Calculated properties

## Sr2Ta2O7 (space group Fd-3m, cubic), point defect V_O⁰ (next to 4 Sr), supercell size: 44 atoms, reference: pure elements
SevenNet-0+D3(BJ) (machine-learned potential) results
E_form: 4.77 eV

## Cu3N (space group Pm-3m), neutral Cu vacancy, 32-atom cell, N-rich
PBEsol results
E_form: 0.77 eV

## Zr3CN (space group R3c, rhombohedral), point defect V_C⁰, supercell size: 30 atoms, reference: pure elements
r2SCAN results
E_form: 1.78 eV

## Sb2SSeTe, point defect V_Se⁰ in a sheet, supercell size: 35 atoms, reference: pure elements
PET-OMat-S (machine-learned potential) results
E_form: 1.35 eV

## LiYHfZr (space group P3m1, trigonal), point defect Li_i⁰, supercell size: 36 atoms, reference: pure elements
MACE-MPA-0 (machine-learned potential) results
remark: doubtful: the cells may differ in a second way, such as a distortion that only some of them made, so their differences needn't come from the stated change
E_form: -0.22 eV

## Bi6TeSe5 (space group P3m1, trigonal), point defect V_Se⁰ (site 5 of 5), supercell size: 36 atoms, reference: pure elements
PET-OMAD-S+D3(BJ) (machine-learned potential) results
E_form: 1.51 eV

## MgCd2ZnO4 (space group P3m1), neutral O vacancy (next to 4 Cd), 32-atom cell, from the pure elements
PBEsol results
E_form: 1.92 eV

## rock-salt InN (space group Fm-3m, cubic), point defect H_i⁰, supercell size: 32 atoms, chemical potential limit: N-rich
r2SCAN results
remark: doubtful
E_form: 1.62 eV